HfZr2C2 [C2/c], (131) surface | r²SCAN | surface energy: 1.90 J/m²